First-principles data

1. transition state of the gas-phase ligand exchange Pt(CH3)2(cod) + GeH4 → PtH(CH3)(cod) + GeH3CH3, singlet path, step 2 of 2; cod: 1,5-cyclooctadiene: ωB97X-D3(BJ) Pt–C distance (bond broken in the reaction) 2.41 Å, Pt-C Mayer bond order (bond broken by the reaction) 0.37, Ge–H distance (bond broken in the reaction) 2.47 Å, Ge-H Mayer bond order (bond broken by the reaction) 0.07, Pt–H distance (bond formed in the reaction) 1.62 Å, Mayer bond order (MBO) of the Pt–H bond created during the reaction 0.73
2. ligand redistribution Pt(CH₃)Cl(CO)₂(g) + Al(CH₃)₃(g) → Pt(CH₃)₂(CO)₂(g) + Al(CH₃)₂Cl(g): ωB97X-D3(BJ) length of the new platinum–carbon bond in the first reaction product 2.09 Å, Mayer bond order between the newly bonded Pt and C atoms in the first product 0.88, net atomic charge of Pt in the first product by Hirshfeld partitioning 0.27 e, d(Al–Cl) of the new bond in the second product 2.11 Å, Mayer bond order of the new Al-Cl bond in the second product 1.14, partial atomic charge of aluminum in the second product (Hirshfeld method) 0.58 e
3. vapour-phase ligand metathesis Pt(CH₃)₂(1,5-C8H12) + Zn(C₂H₅)₂ → Pt(C₂H₅)(CH₃)(1,5-C8H12) + Zn(C₂H₅)(CH₃), cod: 1,5-cyclooctadiene: ωB97X-D3(BJ) r(Pt–C) of the reacting bond in the first reactant 2.06 Å, Pt–C Mayer bond order in the first reactant (reacting bond) 0.93, Hirshfeld partial charge on the Pt atom of the first reactant 0.36 e, length of the zinc–carbon bond that reacts in the second reactant 1.96 Å, MBO(Zn–C) for the reacting bond in the second reactant 0.97, q_Hirshfeld(Zn) in reactant 2 0.48 e
4. product complex of the gas-phase protolysis Pt(MeCp)(CH3)3 + HBr → Pt(CH3)3Br + MeCpH, singlet; MeCpH: 1-methylcyclopentadiene: ωB97X-D3(BJ) Pt–C distance (bond broken in the reaction) 2.47 Å, Pt-C Mayer bond order (bond broken by the reaction) 0.48, H–Br distance (bond broken in the reaction) 5.21 Å, H-Br Mayer bond order (bond broken by the reaction) 0.00, Pt–Br distance (bond formed in the reaction) 2.51 Å, Mayer bond order (MBO) of the Pt–Br bond created during the reaction 0.66
5. ligand redistribution PtCl₂(CO)₂(g) + Al(C₂H₅)₃(g) → Pt(C₂H₅)Cl(CO)₂(g) + Al(C₂H₅)₂Cl(g): ωB97X-D3(BJ) length of the new platinum–carbon bond in the first reaction product 2.08 Å, Mayer bond order between the newly bonded Pt and C atoms in the first product 0.84, net atomic charge of Pt in the first product by Hirshfeld partitioning 0.30 e, d(Al–Cl) of the new bond in the second product 2.11 Å, Mayer bond order of the new Al-Cl bond in the second product 1.14, partial atomic charge of aluminum in the second product (Hirshfeld method) 0.56 e